First-principles data

* RbSrBO₃ (P2₁3): diffusion Monte Carlo on cohesion (with LDA's fixed nodes, against r2SCAN) cohesive energy correction ΔE_coh from diffusion quantum Monte Carlo -0.03 eV per atom
* Rb₃BP₂ (C2/c): diffusion Monte Carlo on cohesion (with LDA's fixed nodes, against r2SCAN) cohesive energy correction ΔE_coh from diffusion quantum Monte Carlo 0.00 eV per atom
* Na3BS3 (C2/c): diffusion Monte Carlo on cohesion (with LDA's fixed nodes, against r2SCAN) cohesive energy correction ΔE_coh from diffusion quantum Monte Carlo -0.01 eV per atom
* AlSiCN (Pmm2): diffusion Monte Carlo on cohesion (with LDA's fixed nodes, against r2SCAN+rVV10) cohesive energy correction ΔE_coh from diffusion quantum Monte Carlo -0.13 eV per atom
* alpha-alumina (R3̄c): diffusion Monte Carlo on cohesion (with LDA's fixed nodes, against r2SCAN) cohesive energy correction ΔE_coh from diffusion quantum Monte Carlo 0.03 eV per atom
* ScSbTe3 (Pnma): diffusion Monte Carlo on cohesion (with LDA's fixed nodes, against r2SCAN+rVV10) cohesive energy correction ΔE_coh from diffusion quantum Monte Carlo -0.12 eV per atom
* BaAl2O4 (P6322): diffusion Monte Carlo on cohesion (with LDA's fixed nodes, against r2SCAN) cohesive energy correction ΔE_coh from diffusion quantum Monte Carlo -0.01 eV per atom
* Sr₂BeO₃ (strontium beryllium oxide) (Cmce): diffusion Monte Carlo on cohesion (with LDA's fixed nodes, against r2SCAN) cohesive energy correction ΔE_coh from diffusion quantum Monte Carlo -0.13 eV per atom
* B10F12 (I41/a): diffusion Monte Carlo on cohesion (with LDA's fixed nodes, against r2SCAN+rVV10) cohesive energy correction ΔE_coh from diffusion quantum Monte Carlo -0.12 eV per atom
* CaB₂C₆ (Fmm2): diffusion Monte Carlo on cohesion (with LDA's fixed nodes, against r2SCAN) cohesive energy correction ΔE_coh from diffusion quantum Monte Carlo -0.05 eV per atom
* Ba₃MgO₄ (barium magnesium oxide) (Amm2): diffusion Monte Carlo on cohesion (with LDA's fixed nodes, against r2SCAN) cohesive energy correction ΔE_coh from diffusion quantum Monte Carlo -0.12 eV per atom
* xenotime-type scandium phosphate: diffusion Monte Carlo on cohesion (with LDA's fixed nodes, against r2SCAN) cohesive energy correction ΔE_coh from diffusion quantum Monte Carlo 0.02 eV per atom
* augelite (Al₂(PO₄)(OH)₃): diffusion Monte Carlo on cohesion (with LDA's fixed nodes, against r2SCAN) cohesive energy correction ΔE_coh from diffusion quantum Monte Carlo 0.02 eV per atom
* Rb₂K(CO₃)F (C2): diffusion Monte Carlo on cohesion (with LDA's fixed nodes, against r2SCAN) cohesive energy correction ΔE_coh from diffusion quantum Monte Carlo 0.01 eV per atom
* Ba₈As₅H (C2): diffusion Monte Carlo on cohesion (with LDA's fixed nodes, against r2SCAN) cohesive energy correction ΔE_coh from diffusion quantum Monte Carlo -0.07 eV per atom
* SrAlSiN3 (Cc): diffusion Monte Carlo on cohesion (with LDA's fixed nodes, against r2SCAN) cohesive energy correction ΔE_coh from diffusion quantum Monte Carlo 0.01 eV per atom